{"formula": "MgIn3", "sg": "Pm-3m, no. 221", "xc": "r2SCAN", "magnetization M [Bohr magnetons per atom]": 0.00}
{"formula": "NiCrOF5", "sg": "P1", "xc": "r2SCAN+U", "magnetization M [Bohr magnetons per atom]": 0.00}